When a neutral Ca vacancy defect (Vac<sub>Ca</sub>) in tetragonal CaLaSe<sub>2</sub> (I4<sub>1</sub>/amd, #141) (32-atom supercell) is calculated with LDA, the DOS near E<sub>F</sub> (about ±0.4 eV) is 0.340 states/eV per atom.
When a neutral Au vacancy defect (Vac<sub>Au</sub>) in tetragonal LaAuGa<sub>5</sub> (P4/mmm, #123) (28-atom supercell) is calculated with LDA, the DOS near E<sub>F</sub> (about ±0.4 eV) is 0.448 states/eV per atom.
When an Ir atom occupying a P lattice site (Ir<sub>P</sub>) in orthorhombic Ag<sub>3</sub>PSe<sub>4</sub> (Pmn2<sub>1</sub>, #31) (substituted fraction x = 1/4) is calculated with PBEsol, the substitution energy is 1.42 eV.
When a C atom occupying a P lattice site (C<sub>P</sub>) in tetragonal Ni<sub>5</sub>ZnP (P4/mmm, #123) (substituted fraction x = 1/4) is calculated with HSE06, the DOS near E<sub>F</sub> (about ±0.4 eV) is 0.568 states/eV per atom.
When a slab model of the (110) surface of Sc<sub>3</sub>GaO (thickness: approx. 13 Å, indexing: ordered cell) is calculated with HSE06, the electron work function is 3.09 eV.
We ran HSE06 on the rhombohedral ordered In<sub>0.25</sub>Al<sub>0.75</sub>Sb (11-20) surface (R3m, #160) (6.6 Å slab) and found that its surface energy per unit area is 0.58 J/m².
When a neutral Ni vacancy defect (Vac<sub>Ni</sub>) in rhombohedral Sr<sub>4</sub>NiO<sub>6</sub> (R-3c, #167) (44-atom supercell) is calculated with HSE06, the calculated max. energy gap near E<sub>F</sub> is 1.558 eV, the calculated gap between the highest occupied and lowest unoccupied levels is 0.470 eV, the net spin magnetization integrated over the cell is 4 μB and the maximum local spin moment is 0.608 μB.
When cubic Cu<sub>5</sub>O<sub>8</sub> (F-43m, #216) is calculated with PBEsol, the V/N is 10.4 A^3/atom.
When Bi substituting for In in L12 Pt3In (Pm-3m) (1 in 8) is calculated with r2SCAN+SOC (remark: doubtful: it includes the strain energy of another functional's geometry), the substitution energy is 1.64 eV.
When orthorhombic Ag<sub>3</sub>Pd<sub>3</sub>Cd<sub>2</sub> (Fmmm, #69) is calculated with r2SCAN (remark: doubtful: the cell and its end members may not have kept one structure), the alloy formation enthalpy from the Pm-3m parent compounds Ag<sub>3</sub>Cd and Pd<sub>3</sub>Cd is -90.99 meV per atom.
We ran PBEsol on a neutral F vacancy defect (Vac<sub>F</sub>) in tetragonal CaYSe<sub>2</sub>F (P4/nmm, #129) (30-atom supercell) and found that its DOS near E<sub>F</sub> (about ±0.4 eV) is 0.053 states/eV per atom.
We ran WC on hexagonal ZrMo<sub>2</sub>N<sub>3</sub> (P6<sub>3</sub>/mcm, #193) and found that its DOS near E<sub>F</sub> (about ±0.4 eV) is 0.460 states/eV per atom.
When a Cl atom occupying a Se lattice site (Cl<sub>Se</sub>) (site 3 of 4) in orthorhombic TaMo<sub>3</sub>Se<sub>8</sub> (Pmm2, #25) (substituted fraction x = 1/16) is calculated with HSE06+D3(BJ), the DOS near E<sub>F</sub> (about ±0.4 eV) is 0.187 states/eV per atom.
We ran r2SCAN on the (100) surface of Ca6Zn5Sn (Immm) (7.7 Å film) and found that its mean nearest-neighbour (NN) spacing is 3.114 Å, its z<sub>max</sub> − z<sub>min</sub> of the slab's atomic positions is 5.437 Å and its minimum nearest-neighbour distance is 3.018 Å.
We ran r2SCAN on monoclinic Ba<sub>4</sub>AuPSeS (Pm, #6) and found that its m<sub>e</sub>* is 1.10 m₀.
When Pt2Ag5 (C2/m) is calculated with MACE-MPA-0 (machine-learned potential) (remark: without LO-TO splitting), the highest phonon wavenumber at q = 0 (without LO–TO splitting) is 149 cm^-1.